Computed values

When a neutral Cu-on-Ni antisite (next to 6 Cu and 6 Ni) in Ni5Cu4 [I4/mmm] (27-atom cell) is calculated with PBEsol (remark: doubtful), the total spin moment per cell is 1.711 μ_B.
We ran r2SCAN+D4 on a S-for-N substitution (site 2 of 5) in CsSrN9 [C2/c] (1 in 36) and found that its total spin moment per cell is 1 μ_B and its maximum site-projected spin moment is 0.214 μ_B.
We ran GAM on a neutral vacancy on the Zn sublattice (site 2 of 3) in MgCdZn3O5 [Cm] (30-atom cell) and found that its total spin moment per cell is 2 μ_B and its maximum site-projected spin moment is 0.346 μ_B.
When a Hf-for-Zn substitution in chalcopyrite-type zinc tin diphosphide (1 in 8) is calculated with GAM (remark: doubtful: the moment doesn't fit the electron count, so bands are partly filled on this k-mesh), the total spin moment per cell is 0.592 μ_B and the maximum site-projected spin moment is 0.209 μ_B.
When In substituting for Sr (10-fold site) in Sr3V2O8 [R-3m] (1 in 6) is calculated with r2SCAN+D3(BJ)-ATM (remark: doubtful: the moment doesn't fit the electron count, so bands are partly filled on this k-mesh), the total spin moment per cell is 0.875 μ_B and the maximum site-projected spin moment is 0.236 μ_B.
We ran PBEsol on a N-for-O substitution (site 1 of 4) in La2TaNbO8 [C2] (1 in 16) and found that its total spin moment per cell is 1 μ_B.
When neutral H at an interstitial site in manganese(II) tungstate [Cmcm] (36-atom cell) is calculated with optB88-vdW (remark: not the ground state), the total spin moment per cell is 29 μ_B and the maximum site-projected spin moment is 4.523 μ_B.
We ran r2SCAN+rVV10 on Ti substituting for Ga (site 3 of 6) in Ga6AlP3As4 [Cm] (1 in 18) and found that its total spin moment per cell is 1 μ_B and its maximum site-projected spin moment is 0.778 μ_B.
When a Sn-for-Pt substitution in CoPt3 [Pm-3m] (1 in 24) is calculated with PBEsol (remark: doubtful), the total spin moment per cell is 21.73 μ_B.
When a Se-for-Br substitution in KIBr2 [R-3m] (1 in 14) is calculated with LDA, the total spin moment per cell is 1 μ_B and the maximum site-projected spin moment is 0.513 μ_B.
When a La-for-Sr substitution in BaSrMnO4 [I4mm] (1 in 4) is calculated with r²SCAN, the total spin moment per cell is 1 μ_B and the maximum site-projected spin moment is 3.034 μ_B.
We ran r²SCAN on a neutral vacancy on the Cl sublattice (1-fold site) in CsCl2 [P-1] (30-atom cell) and found that its total spin moment per cell is 1 μ_B and its maximum site-projected spin moment is 0.418 μ_B.
When a Zr-for-vanadium substitution in MgCuVO4 [Cmcm] (1 in 4) is calculated with r²SCAN, the total spin moment per cell is 1 μ_B and the maximum site-projected spin moment is 0.258 μ_B.
When a neutral vacancy on the Cd sublattice in CdHgZn2S4 [I-4] (32-atom cell) is calculated with PBEsol (remark: doubtful: the moment doesn't fit the electron count, so bands are partly filled on this k-mesh), the total spin moment per cell is 0.880 μ_B and the maximum site-projected spin moment is 0.097 μ_B.
When a neutral vacancy on the Cl sublattice (site 1 of 2) in Mn2Cl2BrI [Cm] (24-atom cell) is calculated with rVV10, the total spin moment per cell is 0.993 μ_B and the maximum site-projected spin moment is 4.481 μ_B.
When a Sb-for-Se substitution in H2VSeO5 [P-1] (1 in 4) is calculated with LDA, the total spin moment per cell is 3.001 μ_B and the maximum site-projected spin moment is 0.931 μ_B.